With r2SCAN+rVV10 with HSE06 band edges, we obtain for InGa3N4(010) [Cm] [wurtzite (11-20)] grown on AlN(10-10) [P63mc] a valence band offset of InGa3N4 with respect to AlN of 0.744 eV and a conduction band offset of InGa3N4 with respect to AlN of -2.71 eV.
Calculations on I4mm Pb2ZrTiO6(100) [perovskite (110)] on Ia-3 La2O3(110) with r2SCAN+rVV10 with HSE06 band edges yield a valence band offset of Pb2ZrTiO6 with respect to La2O3 of 0.254 eV.